Simulation summary

We ran PBEsol on Al<sub>2</sub>PAs in P3m1, trigonal (-1.6% uniaxial strain parallel to [0001]) and found that its cell length a is 3.947 Å, its length of lattice vector c is 6.359 Å, its density is 3.094 g/cm³, its avg. NN distance r<sub>NN</sub> is 2.384 Å, its shortest As–neighbor distance in the first coordination shell is 2.428 Å and its d<sub>max</sub> from As to its first coordination shell is 2.444 Å.
We ran PBE+D3(BJ) on AlBN<sub>2</sub> in P-3m1, trigonal and found that its cell length a is 2.868 Å, its density is 2.233 g/cm³ and its avg. NN distance r<sub>NN</sub> is 1.656 Å.
When CrMnTe<sub>2</sub> in P4/mmm, tetragonal is calculated with PBE, the cell length a is 4.065 Å, the length of lattice vector c is 5.753 Å, the density is 6.325 g/cm³ and the avg. NN distance r<sub>NN</sub> is 2.874 Å.
We ran PBEsol on Fe<sub>2</sub>CoPt<sub>2</sub>Ir<sub>3</sub> in Pmm2, orthorhombic (-1% isotropic strain within the (010) plane) and found that its cell length a is 3.674 Å, its cell parameter along the b axis is 3.839 Å, its length of lattice vector c is 7.450 Å, its density is 17.98 g/cm³, its avg. NN distance r<sub>NN</sub> is 2.587 Å and its shortest Fe–neighbor distance in the first coordination shell is 2.556 Å.
When a nanosheet of TiSSe is calculated with PBE, the cell length a is 3.477 Å, the avg. NN distance r<sub>NN</sub> is 2.469 Å, the geometric thickness (center to center of the outermost atoms) is 2.961 Å, the shortest S–neighbor distance in the first coordination shell is 2.411 Å and the d<sub>max</sub> from S to its first coordination shell is 2.411 Å.
We ran PBEsol on InAlO<sub>3</sub> in Cm, monoclinic (+1.6% isotropic strain within the (010) plane) and found that its cell length a is 12.23 Å, its cell parameter along the b axis is 3.113 Å, its length of lattice vector c is 6.010 Å, its density is 5.541 g/cm³, its avg. NN distance r<sub>NN</sub> is 1.913 Å and its shortest Al–neighbor distance in the first coordination shell is 1.798 Å.
When K<sub>4</sub>CrPtF<sub>12</sub> in R-3m, rhombohedral (+0.5% isotropic strain within the (0001) plane) is calculated with PBE, the cell length a is 6.017 Å, the length of lattice vector c is 29.23 Å, the density is 3.431 g/cm³, the avg. NN distance r<sub>NN</sub> is 2.143 Å, the shortest F–neighbor distance in the first coordination shell is 1.844 Å and the d<sub>max</sub> from F to its first coordination shell is 1.963 Å.
When HfGeSi<sub>2</sub>O<sub>8</sub> in Pmmm, orthorhombic is calculated with PBE, the cell length a is 2.880 Å, the cell parameter along the b axis is 6.374 Å, the length of lattice vector c is 6.386 Å, the density is 6.165 g/cm³, the avg. NN distance r<sub>NN</sub> is 1.862 Å and the shortest Ge–neighbor distance in the first coordination shell is 1.830 Å.
We ran PBE on CaBiI in Fmmm (at 2 GPa) and found that its cell length a is 6.922 Å, its cell parameter along the b axis is 9.596 Å, its length of lattice vector c is 11.71 Å, its density is 6.423 g/cm³, its avg. NN distance r<sub>NN</sub> is 3.123 Å and its shortest Bi–neighbor distance in the first coordination shell is 3.110 Å.
We ran PBE on ZrWGa<sub>6</sub> in C2/m, monoclinic and found that its cell length a is 9.643 Å, its cell parameter along the b axis is 3.866 Å, its length of lattice vector c is 7.682 Å, its density is 8.753 g/cm³, its avg. NN distance r<sub>NN</sub> is 2.707 Å and its β angle of the conventional unit cell is 113.3 °.
In experiments on ZnMn2Se4 (Fd-3m), a = 10.9 Å (spinel). We ran PBE on ZnMn<sub>2</sub>Se<sub>4</sub> in Fd-3m, cubic and found that its cell length a is 10.69 Å, its density is 5.347 g/cm³, its avg. NN distance r<sub>NN</sub> is 2.510 Å, its shortest Se–neighbor distance in the first coordination shell is 2.482 Å and its d<sub>max</sub> from Se to its first coordination shell is 2.578 Å.
We ran PBE on CoAuCu<sub>2</sub>Sn<sub>4</sub> in P3m1, trigonal (-2% uniaxial strain parallel to [11-20]) and found that its cell length a is 4.140 Å, its length of lattice vector c is 10.68 Å, its density is 9.120 g/cm³, its avg. NN distance r<sub>NN</sub> is 2.629 Å, its shortest Co–neighbor distance in the first coordination shell is 2.534 Å and its d<sub>max</sub> from Co to its first coordination shell is 2.714 Å.
We ran r2SCAN on ZrTiVN<sub>3</sub> in P3m1, trigonal (-0.8% uniaxial strain parallel to [1-100]) and found that its cell length a is 3.050 Å, its length of lattice vector c is 7.441 Å, its density is 6.396 g/cm³, its avg. NN distance r<sub>NN</sub> is 2.127 Å, its shortest N–neighbor distance in the first coordination shell is 2.091 Å and its d<sub>max</sub> from N to its first coordination shell is 2.253 Å.
We ran PBEsol on Ca<sub>3</sub>Cu<sub>2</sub>FeO<sub>6</sub> in P4/mmm, tetragonal (+1.5% isotropic strain within the (001) plane) and found that its cell length a is 3.879 Å, its length of lattice vector c is 9.458 Å, its density is 4.657 g/cm³, its avg. NN distance r<sub>NN</sub> is 2.070 Å, its shortest Cu–neighbor distance in the first coordination shell is 1.940 Å and its d<sub>max</sub> from Cu to its first coordination shell is 1.940 Å.
When MgZnO2 in P3m1 (+1.2% biaxial strain in the (0001) plane) is calculated with PBE, the cell length a is 3.339 Å, the length of lattice vector c is 5.141 Å, the density is 4.070 g/cm³, the avg. NN distance r<sub>NN</sub> is 2.005 Å, the shortest Mg–neighbor distance in the first coordination shell is 1.997 Å and the d<sub>max</sub> from Mg to its first coordination shell is 2.010 Å.
We ran PBEsol on SrCu2N2 in P2/m (+1.5% biaxial strain in the (010) plane) and found that its cell length a is 4.117 Å, its cell parameter along the b axis is 3.283 Å, its length of lattice vector c is 5.472 Å, its density is 5.766 g/cm³, its avg. NN distance r<sub>NN</sub> is 2.038 Å and its shortest N–neighbor distance in the first coordination shell is 1.847 Å.